BaSrTi<sub>2</sub>O<sub>6</sub> in Cm
functional: DFT-PBEsol
remark: doubtful
harmonic average of the effective mass of holes over crystal directions: 1.175 m₀

Zr<sub>4</sub>TiN<sub>5</sub> in R-3m, +1% biaxial strain parallel to (0001)
functional: PET-OMat-S (machine-learned potential)
strain-induced change in total energy: 2.890 meV atom⁻¹
mean biaxial stress (tension positive): 3.938 GPa

PbCdSSe in P4/mmm
functional: MACE-MPA-0 (machine-learned potential)
remark: without LO-TO splitting
top zone-centre optical mode: 134 1/cm

wurtzite LiF, under biaxial strain of +2% in the (11-20) plane, other dimensions fixed
functional: GLLB-SC
computed band gap: 13.41 eV
measured: unstrained LiF (Fm-3m): band gap = 13.7 eV (single crystal, direct)

InGaO<sub>3</sub> in R-3, -1.6% uniaxial deformation along [1-100]
functional: DFT-PBEsol
strain-induced change in total energy: 1.905 meV atom⁻¹
σ (uniaxial, tension positive): -3.388 GPa

Co<sub>4</sub>Zr<sub>3</sub>Ge<sub>6</sub> in I4/mmm
functional: DFT-PBE
formation energy: -0.52 eV per atom

SnGeSe<sub>2</sub> in R-3m, +3.6% strain along [11-20], no Poisson relaxation
functional: DFT-PBEsol
average nearest-neighbor distance: 2.845 Å
shortest center-to-vertex distance in the Se coordination polyhedron: 2.810 Å
longest Se–X distance (X = first-shell neighbor): 2.999 Å

FeAl<sub>3</sub>O<sub>6</sub> in Pc
functional: PBE+U
net spin moment: 0.00 μB/atom